{"compound": "interstitial metal impurity, Ru, in hydrogenated amorphous Si with 10 at.% H", "system": "q = 0, ensemble mean over amorphous models, lowest-energy site in each", "method": "DD-PBE0 on r²SCAN geometries", "remark": "not checked against measurements; a learned potential made the glass; the glass settled further in some cells", "solution energy (against a free Ru atom) [eV]": -7.06}
{"compound": "amorphous SiOCN with 11% H (modelled as Si40O40N18C10H14)", "system": "one H2O molecule, at one cell's lowest site, centred 1.97 Å from the nearest atom of the undisturbed glass, closest contact H to O 1.88 Å", "method": "rev-vdW-DF2 on r²SCAN+rVV10 geometries", "remark": "not checked against measurements; the glass is a bond-switching model; for the intact gas, which may also react with the glass", "solution energy (from the free gas, negative if bound) [eV]": -0.73}
{"compound": "an extra Cu atom in amorphous Ru80P20", "system": "relaxed from the largest voids, mean over sites", "method": "PBEsol on r²SCAN geometries", "remark": "not checked against measurements; a learned potential made the glass", "solution energy (against bulk Cu) [eV]": 0.75}
{"compound": "W (tungsten)", "space_group": "Im-3m, #229", "system": "P–vacancy complex, P neighboring 14 W, incl. vacancy formation, μ_P from P2(g)", "method": "r²SCAN+rVV10 on rescaled r²SCAN geometries", "remark": "not checked against measurements", "solution energy (without zero-point energy) [eV]": 0.27, "solution energy (with zero-point energy from r2SCAN) [eV]": 0.27}
{"compound": "Ta2N (ditantalum nitride)", "space_group": "P-31m, #162", "system": "Li dopant on a Ta site, Δμi ≤ 0 and vacancy E_f ≥ 0 as the only bounds on the rich limits, no limits from other compounds", "method": "optB86b-vdW on r²SCAN geometries", "remark": "not checked against measurements", "solution energy (Ta-rich, Li from bulk Li) [eV]": 0.96, "solution energy (N-rich, Li from bulk Li) [eV]": -0.58}
{"compound": "HfN", "space_group": "Fm-3m", "system": "F trapped at a vacancy of Hf, F next to 3 Hf and 4 N, including the vacancy's formation, F taken from F2 gas, removed Hf referred to the pure element", "method": "RPBE on rescaled r²SCAN geometries", "remark": "not checked against measurements", "solution energy (without zero-point energy) [eV]": 0.26, "solution energy (with zero-point energy from r2SCAN) [eV]": 0.32}
{"compound": "Mo2N (dimolybdenum nitride)", "space_group": "I4_1/amd, #141", "system": "Ni dopant on a Mo site, Δμi ≤ 0 and vacancy E_f ≥ 0 as the only bounds on the rich limits, no limits from other compounds", "method": "PBEsol on r²SCAN geometries", "remark": "not checked against measurements; the host's order may not be its lowest; the perfect host can distort, which makes this less sure; may not be converged with the cell's size", "solution energy (Mo-rich, Ni from bulk Ni) [eV]": 0.11, "solution energy (N-rich, Ni from bulk Ni) [eV]": -0.18}
{"compound": "an extra In atom in organosilicate glass (SiCOH) with one methyl group to each Si", "system": "charge 0, mean over cells' lowest sites", "method": "HSE06 on r²SCAN geometries", "remark": "not checked against measurements; the glass is a bond-switching model", "solution energy (against a free In atom) [eV]": 0.06}
{"compound": "amorphous silicon oxycarbide with 9% C and no H (modelled as Si42C10O64)", "system": "one HCl molecule, at one cell's lowest site, centred 3.26 Å from the nearest atom of the undisturbed glass, closest contact H to O 2.03 Å", "method": "PBE0-D3(BJ) on r²SCAN+rVV10 geometries", "remark": "not checked against measurements; the glass is a bond-switching model; for the intact gas, which may also react with the glass", "solution energy (from the free gas, negative if bound) [eV]": -0.48}
{"compound": "ZrB2", "space_group": "P6/mmm", "system": "Ru on B's site", "method": "RPBE on r²SCAN geometries", "remark": "not checked against measurements; may not be converged with the cell's size", "solution energy (against bulk Ru and bulk B) [eV]": 5.56}
{"compound": "V2AlC (vanadium aluminum carbide)", "space_group": "P6_3/mmc, #194", "system": "Si dopant on a vanadium site", "method": "optB86b-vdW on r²SCAN geometries", "remark": "not checked against measurements", "solution energy (against bulk Si and bulk V) [eV]": 2.73}
{"compound": "a-ZrO2", "system": "one He atom, most stable site in a single supercell, center 2.43 Å from the nearest unperturbed host atom, shortest guest–host distance d(He–Zr) = 2.48 Å", "method": "PBE0-D3(BJ) on r²SCAN+rVV10 geometries", "remark": "not checked against measurements; a learned potential made the glass", "solution energy (from the free gas, negative if bound) [eV]": 0.18}
{"compound": "Sr interstitial in a-Al2O3", "system": "q = 0, ensemble mean over amorphous models, lowest-energy site in each", "method": "DD-PBE0 on r²SCAN geometries", "remark": "not checked against measurements; a learned potential made the glass; the glass settled further in some cells; charge or spin leaves the guest in some cells", "solution energy (against a free Sr atom) [eV]": -1.11}
{"compound": "an extra Ca atom in amorphous SiO2 of ordinary density, built by bond switching", "system": "charge 0, mean over cells' lowest sites", "method": "r²SCAN+rVV10 on r²SCAN geometries", "remark": "not checked against measurements; the glass is a bond-switching model", "solution energy (against bulk Ca) [eV]": -0.83, "solution energy (against a free Ca atom) [eV]": -3.07}
{"compound": "In-atom interstitial in amorphous SiCN:H film material with hydrogen concentration of 39 at.%", "system": "charge state q = +3, electron chemical potential at midgap, average over the cells' most stable sites", "method": "PBEsol on r²SCAN geometries", "remark": "not checked against measurements; the glass is a bond-switching model", "solution energy (against bulk In) [eV]": 6.23, "solution energy (against a free In atom) [eV]": 3.51}
{"compound": "porous low-k organosilicate glass (SiCOH) with two methyl groups per three Si atoms (simulated as Si27C18O45H54)", "system": "one CH4 molecule, lowest-energy site in one cell, centered 2.91 Å from the nearest atom of the pristine glass, shortest H–H contact 2.51 Å", "method": "r²SCAN+rVV10", "remark": "not checked against measurements; the glass is a bond-switching model", "solution energy (from the free gas, negative if bound) [eV]": -0.23, "zero-point correction to the solution energy [eV]": 0.03}
{"compound": "Ag interstitial in a-Ta40W35Si25", "system": "largest-void insertion with ionic relaxation, mean of the per-site values", "method": "r2SCAN meta-GGA", "remark": "not checked against measurements; a learned potential made the glass; the glass settled further at some sites", "solution energy (against bulk Ag) [eV]": 1.96}
{"compound": "organosilicate glass (SiCOH) with CH3/Si = 1/3 (Si30C10O55H30 model)", "system": "one CH4 molecule, lowest-energy site in one cell, centered 2.55 Å from the nearest atom of the pristine glass, shortest H–H contact 2.41 Å", "method": "rev-vdW-DF2 on r²SCAN+rVV10 geometries", "remark": "not checked against measurements; the glass is a bond-switching model", "solution energy (from the free gas, negative if bound) [eV]": -0.26}
{"compound": "Rh", "space_group": "Fm-3m", "system": "interstitial F, most stable site, F next to 4 Rh, F taken from F2 gas", "method": "r²SCAN+rVV10 on rescaled r²SCAN geometries", "remark": "not checked against measurements", "solution energy (without zero-point energy) [eV]": 2.42, "solution energy (with zero-point energy from r2SCAN) [eV]": 2.48}
{"compound": "a-SiO2", "system": "one HCl molecule, most stable site in a single supercell, center 3.31 Å from the nearest unperturbed host atom, shortest guest–host distance d(H–O) = 2.06 Å", "method": "r²SCAN+rVV10", "remark": "not checked against measurements; a learned potential made the glass", "solution energy (from the free gas, negative if bound) [eV]": -0.46, "zero-point correction to the solution energy [eV]": 0.04}
{"compound": "TaN", "space_group": "P-6m2", "system": "interstitial Ti", "method": "optB86b-vdW on r²SCAN geometries", "remark": "not checked against measurements", "solution energy (against bulk Ti) [eV]": 10.65}
{"compound": "Co interstitial in a-GeSe2", "system": "charge state q = -1, electron chemical potential at midgap, average over the cells' most stable sites", "method": "r²SCAN+rVV10 on r²SCAN geometries", "remark": "not checked against measurements; a learned potential made the glass; the guest binds to a flaw of the glass in some cells; charge or spin leaves the guest in some cells", "solution energy (against bulk Co) [eV]": 0.04, "solution energy (against a free Co atom) [eV]": -4.86}
{"compound": "an extra Sb atom in amorphous SiO2", "system": "charge +3, Fermi level at mid-gap, mean over cells' lowest sites", "method": "HSE06 on r²SCAN geometries", "remark": "not checked against measurements; a learned potential made the glass", "solution energy (against a free Sb atom) [eV]": 4.29}
{"compound": "TaC (tantalum carbide)", "space_group": "Fm-3m, #225", "system": "F bound to the Ta vacancy, F next to 5 Ta and 7 C, host C displaced off the lattice sites, including the vacancy's formation, F taken from F2 gas, removed Ta referred to the pure element", "method": "PBEsol on rescaled r²SCAN geometries", "remark": "not checked against measurements", "solution energy (without zero-point energy) [eV]": 3.49, "solution energy (with zero-point energy from r2SCAN) [eV]": 3.50}
{"compound": "amorphous Ta3N5", "system": "one H2O molecule, at one cell's lowest site, centred 2.05 Å from the nearest atom of the undisturbed glass, closest contact H to N 1.62 Å", "method": "r²SCAN on r²SCAN+rVV10 geometries", "remark": "not checked against measurements; a learned potential made the glass; bonds of the glass change; for the intact gas, which may also react with the glass", "solution energy (from the free gas, negative if bound) [eV]": -0.34}
{"compound": "a-Al2SiO5", "system": "one Ar atom, most stable site in a single supercell, center 2.56 Å from the nearest unperturbed host atom, shortest guest–host distance d(Ar–O) = 2.73 Å", "method": "r²SCAN+rVV10", "remark": "not checked against measurements; a learned potential made the glass", "solution energy (from the free gas, negative if bound) [eV]": 0.12, "zero-point correction to the solution energy [eV]": 0.02}
{"compound": "TiB2 (titanium diboride)", "space_group": "P6/mmm, #191", "system": "Co dopant on a Ti site, Δμi ≤ 0 and vacancy E_f ≥ 0 as the only bounds on the rich limits, no limits from other compounds", "method": "PBEsol on r²SCAN geometries", "remark": "not checked against measurements; may not be converged with the cell's size", "solution energy (Ti-rich, Co from bulk Co) [eV]": 4.44, "solution energy (B-rich, Co from bulk Co) [eV]": 1.05}
{"compound": "Pt (platinum)", "space_group": "Fm-3m, #225", "system": "C–vacancy complex, C coordinated by 5 Pt, vacancy formation energy included, C from CH4 releasing H2", "method": "RPBE on rescaled r²SCAN geometries", "remark": "not checked against measurements; run without spin, though r2SCAN would give the crystal moments", "solution energy (without zero-point energy) [eV]": 3.27, "solution energy (with zero-point energy from r2SCAN) [eV]": 2.73}
{"compound": "a-HfAl2O5", "system": "one He atom, most stable site in a single supercell, center 2.28 Å from the nearest unperturbed host atom, shortest guest–host distance d(He–O) = 2.36 Å", "method": "r²SCAN on r²SCAN+rVV10 geometries", "remark": "not checked against measurements; a learned potential made the glass", "solution energy (from the free gas, negative if bound) [eV]": 0.35}
{"compound": "RuSi", "space_group": "Pm-3m", "system": "F trapped at a vacancy of Si, F next to 8 Ru and 6 Si, including the vacancy's formation, F taken from F2 gas, removed Si referred to the pure element", "method": "PBEsol on rescaled r²SCAN geometries", "remark": "not checked against measurements", "solution energy (without zero-point energy) [eV]": 0.41, "solution energy (with zero-point energy from r2SCAN) [eV]": 0.42}
{"compound": "NiSi", "space_group": "Pnma", "system": "B trapped at a vacancy of Ni, B next to 4 Si and 1 Ni, including the vacancy's formation, B taken from B2H6 with release of H2, removed Ni referred to the pure element", "method": "PBEsol on rescaled r²SCAN geometries", "remark": "not checked against measurements", "solution energy (without zero-point energy) [eV]": 3.12, "solution energy (with zero-point energy from r2SCAN) [eV]": 2.79}
{"compound": "an extra Ru atom in amorphous W39Si23N38", "system": "relaxed from the largest voids, mean over sites", "method": "PBEsol on r²SCAN geometries", "remark": "not checked against measurements; a learned potential made the glass; the glass settled further at some sites", "solution energy (against bulk Ru) [eV]": 0.08}